Calculations on Zn11Sn3Ge4Sb2Te10 (I-4m2) with HSE06 hybrid DFT yield a calculated minimum vertical gap between the valence and conduction bands of 0.27 eV and a calculated E_gap with SO coupling of 0.20 eV. With HSE06 hybrid DFT, we obtain for MoFeCsO5 (Pnna, orthorhombic) a calculated minimum vertical gap between the valence and conduction bands of 4.17 eV.